Simulation summary

Bi3SbTe6, sheet, +1.6% biaxial strain in its plane / HSE06@PBE / electron affinity χ 4.49 eV
GeBi₂Te₄, 2D sheet, biaxial in-plane strain ε = +3% / revPBE (remark: doubtful) / electron affinity χ 4.65 eV
Pb₃Ge₅S₃Se₅, 2D sheet / r²SCAN+rVV10 (remark: doubtful) / electron affinity χ 4.24 eV
PbHgSe2, sheet, +1.5% biaxial strain in its plane / DFT (LDA) (remark: doubtful) / electron affinity χ 5.67 eV
GeBi₂STe₃, 2D sheet / DFT (LDA) (remark: doubtful) / electron affinity χ 5.18 eV
diantimony tritelluride (Sb₂Te₃), 2D sheet / DFT-PBE / electron affinity χ 4.03 eV
PbO, sheet, +2% uniaxial strain along a shortest lattice vector, other dimensions held / rev-vdW-DF2 / electron affinity χ 2.15 eV
BiSbSe₂Te, 2D sheet, biaxial in-plane strain ε = +1% / DFT-r2SCAN / electron affinity χ 4.86 eV
In₈Te₂Se₅S, 2D sheet, uniaxial strain εyy = -1.5%, y in-plane and ⊥ shortest lattice vector / DFT-PBEsol / electron affinity χ 4.25 eV
InSbSeTe₂, 2D sheet, in the BiSbSeTe₂ lattice / DFT-PBE (remark: doubtful) / electron affinity χ 4.86 eV
Sb2Ge3O9, sheet / DFT-PBEsol / electron affinity χ 2.35 eV
diantimony trisulfide (Sb₂S₃), 2D sheet, uniaxial ε = +4.8% along the shortest lattice translation / DFT-PBEsol / electron affinity χ 5.51 eV
germanium(II) selenide (GeSe), 2D sheet, biaxial in-plane strain ε = -1.5% / DFT-PBEsol / electron affinity χ 3.42 eV
BiSbTe₃, 2D sheet / DFT-PBE / electron affinity χ 4.47 eV
ordered W₀.₅Mo₀.₅Se₂, 2D sheet, biaxial in-plane strain ε = +3% / WC / electron affinity χ 4.12 eV
ZrSnS2Se2, sheet, +2% uniaxial strain along a shortest lattice vector, other dimensions held / LAK (remark: doubtful) / electron affinity χ 6.18 eV
tungsten(IV) sulfide (WS₂), 2D sheet, biaxial in-plane strain ε = +4% / DFT-PBEsol / electron affinity χ 4.50 eV
germanium(II) iodide (GeI₂), 2D sheet / revPBE / electron affinity χ 3.87 eV
BiSbS₃, 2D sheet / BLYP / electron affinity χ 4.80 eV
CdMgCl4, sheet / PW91 / electron affinity χ 3.85 eV
WMoSe₃Te, 2D sheet, uniaxial strain εyy = +0.75%, y in-plane and ⊥ shortest lattice vector / DFT-PBE (remark: doubtful) / electron affinity χ 4.03 eV
lanthanum trichloride (LaCl₃), 2D sheet / revPBE / electron affinity χ 3.49 eV
PbBi₂Te₄, 2D sheet / DFT-r2SCAN / electron affinity χ 4.32 eV
BiSbSeTe₂, 2D sheet, +4.5% in-plane uniaxial strain perpendicular to the shortest lattice vector, other dimensions fixed / DFT-PBEsol / electron affinity χ 4.88 eV